We ran harmonic transition-state theory on RPBE//rev-vdW-DF2 on AlH$_3$(N(CH$_3$)$_3$)* dissociation to AlH$_3$* and N(CH$_3$)$_3$* on a ruthenium (0001) surface precovered with 5.9 Cl nm⁻² (A = 1.02 nm²) (remark: the barrier may be too high, as the path starts above the reactants' lowest state; may be too fast, as any rise to the separated fragments isn't counted) and found that its log10 of the forward rate constant in s⁻¹ (200 °C) is -2.5, its log10 of the forward rate constant in s⁻¹ (300 °C) is 0.3, its log10 of the forward rate constant in s⁻¹ (400 °C) is 2.3 and its log10 of the reaction probability per collision from the gas (300 °C, if the layer doesn't block it) is -0.2.
We ran harmonic transition-state theory on r2SCAN+rVV10//rev-vdW-DF2 on the CHCHCH* + O* → CHCHC* + OH* step on the (100) surface of Rh (remark: the same calculation in rev-vdW-DF2 missed its lab check on barriers) and found that its log10 of the forward rate constant in s⁻¹ (200 °C, per site at unit coverages) is 4.3, its log10 of the forward rate constant in s⁻¹ (300 °C, per site at unit coverages) is 5.7, its log10 of the forward rate constant in s⁻¹ (400 °C, per site at unit coverages) is 6.7 and its log10 of the backward rate constant in s⁻¹ (300 °C, per site at unit coverages) is 7.4.
We ran harmonic transition-state theory on r2SCAN+rVV10//rev-vdW-DF2 on the dissociation of adsorbed SiHN(CH$_3$)$_2$ into adsorbed SiN(CH$_3$)$_2$ and H on Mo/Si-terminated tetragonal MoSi$_2$(110) (remark: the same calculation in rev-vdW-DF2 missed its lab check on barriers) and found that its log10 of the forward rate constant in s⁻¹ (200 °C) is 12.0, its log10 of the forward rate constant in s⁻¹ (300 °C) is 12.3, its log10 of the forward rate constant in s⁻¹ (400 °C) is 12.6 and its log10 of the backward rate constant in s⁻¹ (300 °C, per site at unit coverages) is 13.1.
We ran harmonic transition-state theory on optB88-vdW//rev-vdW-DF2 on the reaction Ti(CH3)* → Ti* + CH3* on Si/Ti-terminated C54-TiSi2(131) (axes a < b < c) (remark: the same calculation in rev-vdW-DF2 missed its lab check on barriers) and found that its log10 of the forward rate constant in s⁻¹ (200 °C) is 3.4, its log10 of the forward rate constant in s⁻¹ (300 °C) is 5.0, its log10 of the forward rate constant in s⁻¹ (400 °C) is 6.1 and its log10 of the backward rate constant in s⁻¹ (300 °C, per site at unit coverages) is 9.7.
When the splitting of surface-bound N₂H₄ into 2 surface-bound NH₂ fragments on molybdenum(321) with a pre-existing chlorine coverage of 7.2 atoms per nm² (1.11 nm² cell) is calculated with harmonic transition-state theory on optB88-vdW//rev-vdW-DF2 (remark: the same calculation in rev-vdW-DF2 missed its lab check on clean surfaces' barriers), the log10 of the forward rate constant in s⁻¹ (200 °C) is 8.5, the log10 of the forward rate constant in s⁻¹ (300 °C) is 9.4, the log10 of the forward rate constant in s⁻¹ (400 °C) is 10.0 and the log10 of the backward rate constant in s⁻¹ (300 °C, per site at unit coverages) is -14.7.
We ran harmonic transition-state theory on RPBE//rev-vdW-DF2 on the reaction IrCp(CO)* → Ir(CO)* + (Cp)* on Ir(211) (remark: an adsorbate's ring lies on the surface, and has nearly left its metal; the barrier may be far too high, as the top wasn't joined to the reactant; no saddle, as the path falls straight to the products) and found that its log10 of the forward rate constant in s⁻¹ (200 °C) is 9.7, its log10 of the forward rate constant in s⁻¹ (300 °C) is 10.3 and its log10 of the forward rate constant in s⁻¹ (400 °C) is 10.7.
When *SiH$_3$N(CH$_3$)$_2$ decomposition to *N(CH$_3$)$_2$ + *SiH$_3$ over the Si-terminated (111) facet of CoSi$_2$ already covered by 5.4 Co adatoms per nm² (A = 1.12 nm²) is calculated with harmonic transition-state theory on RPBE//rev-vdW-DF2 (remark: an adsorbed state may be short-lived; it may split as it lands; may be too fast, as any rise to the separated fragments isn't counted), the log10 of the forward rate constant in s⁻¹ (200 °C) is 0.7, the log10 of the forward rate constant in s⁻¹ (300 °C) is 3.0 and the log10 of the forward rate constant in s⁻¹ (400 °C) is 4.6.
When the reaction Al(CH3CH(CH2)CH3)(iPr-amd)* → Al(CH3CH(CH2)CH3)* + iPr-amd* on Al-terminated Ni2Al3(10-11) (iPr-amd: N,N'-diisopropylacetamidinate) is calculated with harmonic transition-state theory on rev-vdW-DF2 (remark: this method missed its lab check on barriers), the log10 of the forward rate constant in s⁻¹ (200 °C) is 2.2, the log10 of the forward rate constant in s⁻¹ (300 °C) is 4.4, the log10 of the forward rate constant in s⁻¹ (400 °C) is 5.9 and the log10 of the backward rate constant in s⁻¹ (300 °C, per site at unit coverages) is 1.8.
When CH$_3$CH$_2$CH$_3$* dissociating to CH$_3$CH$_2$CH$_2$* + H* on Al/Cu-terminated η2-CuAl(001) (b < c < a) is calculated with harmonic transition-state theory on RPBE//rev-vdW-DF2 (remark: the reactant is unbound in this method, so this means little), the log10 of the forward rate constant in s⁻¹ (200 °C) is -2.7, the log10 of the forward rate constant in s⁻¹ (300 °C) is -0.1 and the log10 of the forward rate constant in s⁻¹ (400 °C) is 1.6.
When the reaction Ni(Cp)* → Ni* + (Cp)* on Al-terminated NiAl(100) is calculated with harmonic transition-state theory on rev-vdW-DF2 (remark: this method missed its lab check on barriers; a much lower path may exist; the saddle is mainly another motion than the bond's breaking), the log10 of the forward rate constant in s⁻¹ (200 °C) is 2.1, the log10 of the forward rate constant in s⁻¹ (300 °C) is 3.9, the log10 of the forward rate constant in s⁻¹ (400 °C) is 5.2 and the log10 of the backward rate constant in s⁻¹ (300 °C, per site at unit coverages) is 4.3.
We ran harmonic transition-state theory on rev-vdW-DF2 on the elementary step C$_2$H$_6$* → 2CH$_3$* on RuAl(110) (Al/Ru-terminated) (remark: this method missed its lab check on barriers; only an estimate, as no saddle converged) and found that its log10 of the forward rate constant in s⁻¹ (200 °C) is -9.7, its log10 of the forward rate constant in s⁻¹ (300 °C) is -5.9, its log10 of the forward rate constant in s⁻¹ (400 °C) is -3.2, its log10 of the backward rate constant in s⁻¹ (300 °C, per site at unit coverages) is -4.7 and its log10 of the reaction probability per collision from the gas (300 °C) is -17.5.